Simulation summary

Task: estimate the r²SCAN + SOC result for CsCaIBr2 in I4/mcm.
Answer: valence spin splitting 0.00 meV, valence spin splitting coefficient α 0.00 eV Å, conduction spin splitting 0.00 meV and conduction spin splitting coefficient α 0.00 eV Å

Task: estimate the r²SCAN + SOC result for GeSi in Pmma.
Answer: valence split off energy 0.18 eV, valence spin splitting 0.00 meV, valence spin splitting coefficient α 0.00 eV Å, conduction spin splitting 0.00 meV and conduction spin splitting coefficient α 0.00 eV Å